DFT results

With r2SCAN+rVV10, we obtain for ordered AlP0.25Sb0.75 [R3m, no. 160] (remark: doubtful: it includes the strain energy of another functional's geometry) a heat of formation of -0.28 eV per atom. With PET-OMAD-S (machine-learned potential), we obtain for ordered Sc0.5In0.5N [P4/mmm, no. 123] (remark: without LO-TO splitting) a highest optical phonon frequency at Γ of 522 1/cm.